According to HSE06 hybrid DFT, a Nb atom occupying a Zr lattice site adjacent to F at an interstitial site (Nb_Zr–F_i) in monoclinic zirconium(IV) oxide (P2_1/c, No. 14) (charge -2, spin 1, about C1 symmetry, nucleus: O with 2 Zr at 2.01 to 2.03 Å and 1 Nb at 2.10 Å, 2.1 Å from the atom with the most spin) (remark: the sign means little, as η is near 1) has a ¹⁷O quadrupole coupling constant of 1.73 MHz and a quadrupolar asymmetry parameter η_Q of 0.96.
At the HSE06 hybrid DFT level, a Sn atom occupying a Hf lattice site adjacent to a W atom occupying a Hf lattice site (Sn_Hf–W_Hf) in monoclinic hafnium(IV) oxide (P2_1/c, No. 14) (charge -2, spin 1, about C1 symmetry, nucleus: O with 1 W at 1.99 Å, 1 Hf at 2.04 Å and 1 Sn at 2.28 Å, 1.99 Å from the atom with the most spin) (remark: the sign means little, as η is near 1) shows a ¹⁷O quadrupole coupling constant of -2.41 MHz and a quadrupolar asymmetry parameter η_Q of 0.97.